DFT results

crystal; case; theory; remark; result
an N vacancy near the interface of Si3N4 on the polar faces of Al0.25Ga0.75N; 4.0 Å into the amorphous Si3N4 from interface 2, the N face, (000-1), of Al0.25Ga0.75N against Si3N4, at a site bonded to 3 Si; TASK; "one site in one model; the defect moves or rebonds away from this site; the same calculation in HSE06 missed its lab check"; +1/-1 trap level above the Al0.25Ga0.75N valence band edge 2.97 eV
an N vacancy near the interface of Al2O3 on Al0.25Ga0.75N(0001); 1.5 Å into the Al0.25Ga0.75N from interface 1, the Ga face, (0001), of Al0.25Ga0.75N against Al2O3, at a site bonded to 1 Al + 3 Ga; HSE06; "one site in one model; a metastable level; this method missed its lab check"; "0/-1 trap level above the Al0.25Ga0.75N valence band edge 3.33 eV; trap level (0/-1) below EC of Al0.25Ga0.75N 0.39 eV; (0/-1) charge transition level above the VBM of amorphous Al2O3 3.55 eV; E_CBM(a-Al2O3) − ε(0/-1) 1.89 eV"